DFT results

Ni3Ga7 (No. 229), Pt_Ni center, sublattice concentration 1/12 by r2SCAN+rVV10 → substitution energy E_sub -0.70 eV
Ta2Nb2MoSe10 (Cm), Sb substituting for Se (site 8 of 10), 1 in 30 by HSE06+D3(BJ) (remark: doubtful: the cells may differ in a second way, such as a distortion that only some of them made, so their differences needn't come from the stated change) → substitution energy E_sub 1.75 eV
In4Ga3As6Sb (No. 8), Se_As center (site 2 of 6), sublattice concentration 1/18 by DFT (LDA) (remark: doubtful: it includes the strain energy of another functional's geometry) → substitution energy E_sub -0.05 eV
Ti3C2Si (No. 194), Pt_Ti center (3-fold site), sublattice concentration 1/24 by DFT-PBEsol → substitution energy E_sub 2.93 eV
beta-Sr2SiO4 (No. 14), K_Sr center (8-fold site), sublattice concentration 1/8 by DFT (r2SCAN) → substitution energy E_sub 5.05 eV
PdSe2 (No. 205), Cd_Pd center, sublattice concentration 1/8 by PET-MAD-S 1.6 (machine-learned potential) → substitution energy E_sub -0.18 eV
ZrInSeS (No. 160), W_Zr center, sublattice concentration 1/7 by DFT-PBEsol → substitution energy E_sub 3.23 eV
La4Au3Ag (No. 6), Hf_La center (site 4 of 4), sublattice concentration 1/16 by r2SCAN+SOC (remark: doubtful: it includes the strain energy of another functional's geometry) → substitution energy E_sub 1.38 eV
SnB2TiO6 (No. 148), Ta_Ti center, sublattice concentration 1/4 by LAK (remark: doubtful: it includes the strain energy of another functional's geometry) → substitution energy E_sub 1.14 eV
chalcopyrite CuGaSe2, Au_Cu center, sublattice concentration 1/10 by DFT (r2SCAN) → substitution energy E_sub 0.85 eV
orthorhombic ZnSiN2 (No. 33), Bi_Zn center, sublattice concentration 1/8 by optB86b-vdW (remark: doubtful: it includes the strain energy of another functional's geometry) → substitution energy E_sub 5.16 eV
ZnGa2O4 spinel, W_Zn center, sublattice concentration 1/4 by BEEF-vdW (remark: doubtful: it includes the strain energy of another functional's geometry) → substitution energy E_sub 5.52 eV
FeSi-type RuSi (No. 198), Br_Si center, sublattice concentration 1/16 by DFT (LDA) (remark: doubtful: it includes the strain energy of another functional's geometry) → substitution energy E_sub 4.35 eV
PtTe2 (No. 12), Nb_Pt center, sublattice concentration 1/12 by vdW-DF2 (remark: doubtful: it includes the strain energy of another functional's geometry) → substitution energy E_sub 0.44 eV
Ca3YAu4 (No. 229), Na_Ca center, sublattice concentration 1/12 by r2SCAN+SOC → substitution energy E_sub 1.10 eV
InGa2N3 (No. 31), Sn_In center, sublattice concentration 1/4 by hybrid DFT (HSE06) (remark: doubtful: it includes the strain energy of another functional's geometry) → substitution energy E_sub 1.24 eV